When RuNO2F6 [#65] (under 4.5 GPa) is calculated with HSE06+D3(BJ), the net moment is 0.30 μB per atom.